| crystal | case | theory | max. SiBr restoring force [eV/Å] | Δz(SiBr) at peak force [Å] | polar angle of the SiBr flight direction upon escape from the surface [deg] | E∥ of SiBr as it clears the surface [eV] | ro-vibrational KE of SiBr upon detachment from the surface [eV] | slab kinetic energy as SiBr clears the surface [eV] |
|---|---|---|---|---|---|---|---|---|
| H/Si(111) (initially one H atop each surface Si) with 2.6 × 10¹⁴ cm⁻² of the H replaced by Br | recoil ejection of SiBr from the surface, kick along the outward normal to the group SiBr as a whole, which has 3 Si-Si bonds to the surface and whose Si lies 2.25 Å below the highest atom, 1.15 nm² cell at 0 K, one trajectory after a recoil of 18.73 eV | r²SCAN molecular dynamics | 4.82 | 1.13 | 0 | 0.00 | 0.01 | 0.32 |